DFT results

LuAl(BO3)2 in R-3 was studied in GGA-PBE, where its ρ_calc equals 5.44 g/cm^3, its signed distance to the hull of all other phases (positive above) equals 9 meV atom⁻¹ and its E_coh equals 6.76 eV per atom.
Ta3CP in Cmcm was studied in r²SCAN, where its ρ_calc equals 14.02 g/cm^3, its signed distance to the hull of all other phases (positive above) equals 74 meV atom⁻¹, its E_coh equals 7.73 eV per atom and its N(E_F) equals 0.48 per eV per atom.
Within r²SCAN, Cs2Au2ZnAs2 in C2/m is found to have a ρ_calc of 5.47 g/cm^3, a signed distance to the hull of all other phases (positive above) of 15 meV atom⁻¹ and an E_coh of 2.73 eV per atom.
Zr2OSe3 in P21/m was studied in r2SCAN+rVV10, where its ρ_calc equals 5.98 g/cm^3, its signed distance to the hull of all other phases (positive above) equals 103 meV atom⁻¹ and its E_coh equals 5.84 eV per atom.
Y2Rh3B2 in Cmcm (spin polarisation off) was studied in r²SCAN, where its ρ_calc equals 7.70 g/cm^3, its E_coh equals 6.04 eV per atom and its N(E_F) equals 0.43 per eV per atom.
BaFe4S7 in P1 was studied in r²SCAN, where its ρ_calc equals 3.65 g/cm^3, its signed distance to the hull of all other phases (positive above) equals 51 meV atom⁻¹ and its E_coh equals 4.30 eV per atom.
Within r2SCAN+U+rVV10, CuTiCl6 in P-1 is found to have a ρ_calc of 2.86 g/cm^3 and a signed distance to the hull of all other phases (positive above) of 58 meV atom⁻¹.
Cu3Zn2In3S8 in P-4 was studied in r²SCAN, where its ρ_calc equals 4.61 g/cm^3, its signed distance to the hull of all other phases (positive above) equals 3 meV atom⁻¹ and its E_coh equals 3.55 eV per atom.